HSE06 predicts that AlCl3 (aluminum chloride) in C2/m has a calculated direct band gap of 6.67 eV.